With DFT-HSE06, we obtain for MgPt2Ga (space group P63/mmc) a density of states within about 0.2 eV of the Fermi level of 0.270 states/eV per atom.